Calculated properties

hybrid DFT (HSE06) gives Au substituting for Mg (site 2 of 3) in Mg3HgZn2S6 in Cm (1 in 9) a calculated widest gap near the Fermi level of 1.702 eV, a calculated gap between filled and empty levels of 0.782 eV, a net spin moment of the cell of 1 μB and a largest spin moment on one atom of 0.313 μB.
WC gives tetragonal Y4InS3 in I4/mmm, #139 (remark: doubtful: it includes the strain energy of another functional's geometry) a formation energy of -1.68 eV per atom.
DFT (LDA) predicts that orthorhombic SrZrCu10 in Pmmm, #47 has a density of states within about 0.4 eV of the Fermi level of 0.550 states/eV per atom.
MACE-MPA-0 (machine-learned potential) predicts that orthorhombic BaNi2Si in Pmmn, #59 has a shear modulus (Hill average) of 22.00 GPa, a Young's modulus (Hill average) of 59.25 GPa, a Poisson's ratio (Hill average) of 0.347, a longitudinal speed of sound in a polycrystal of 4.037 km/s, a transverse speed of sound in a polycrystal of 1.955 km/s and an elastic Debye temperature of 239.4 K.
WC gives orthorhombic Ca3Pt2Rh2Ge4 in Immm, #71 a density of states within about 0.4 eV of the Fermi level of 0.403 states/eV per atom.
PET-OMat-S (machine-learned potential) predicts that rhombohedral Fe3SnGe in R-3m, #166 has a volume of 15.1 Å³ per atom.
PBE0 predicts that a neutral vacancy on the sulfur sublattice (site 2 of 4) in trigonal Ga5Al3Se4S4 in P3m1, #156 (48-atom host supercell) has a calculated widest gap near the Fermi level of 1.731 eV and a calculated gap between filled and empty levels of 1.731 eV.
DFT (LDA) predicts that monoclinic TlHfS2Cl in P2_1/m, #11 (remark: doubtful) has a mean electron effective mass of 0.83 electron masses.
hybrid DFT (HSE06) predicts that tetragonal AgInGa2 in P4/mmm, #123 has a density of states within about 0.4 eV of the Fermi level of 0.324 states/eV per atom.
LDA+U predicts that tetragonal Ba3EuH4Cl4 in I4mm, #107 has a largest spin moment on one atom of 6.760 μB.
DFT (r2SCAN) gives triclinic ZnTe2V2O10 in P-1, #2 a lattice constant a of 4.814 Å, a lattice constant b of 6.381 Å and a lattice constant c of 6.543 Å.
r²SCAN+rVV10 predicts that tetragonal Cu3SbTe4 in I-42m, #121 has a density of states within about 0.2 eV of the Fermi level of 0.290 states/eV per atom.
PET-OMAD-S (machine-learned potential) predicts that orthorhombic Al3In3P2As3Sb in Pmm2, #25 has a formation energy of -0.27 eV per atom.
DFT (r2SCAN) gives the (100) surface of In3AsSb2 in Cmc21 (8.7 Å film) a work function of 4.34 eV.
rev-vdW-DF2 gives the (100) surface of In2PAs in Pmn21 (10.6 Å film) an electron affinity of 4.35 eV.
hybrid DFT (HSE06) predicts that monoclinic La2Ni2Ga(010) in C2/c, #15 (d_slab = 11.0 Å) (remark: doubtful: it includes the strain energy of another functional's geometry) has a surface energy of 1.12 J/m².